crystal, space group, case, method, a-axis lattice constant [Å], lattice parameter b [Å], c-axis length [Å], ρ [g cm⁻³], average nearest-neighbor distance [Å], minimum first-shell distance around Co [Å]
WFeCo2P2, Pmc21, -4.5% biaxial strain in the (001) plane, GGA-PBE, 3.436, 6.363, 6.152, 10.36, 2.202, 2.104